Computed values

PtCo3Ga4 (space group R3), non-spin-polarized by r2SCAN → density of states N(E) averaged over approximately E_F ± 0.4 eV 0.779 states/eV per atom, ΔE vs. the FM-initialized calculation 150.7 meV per Co atom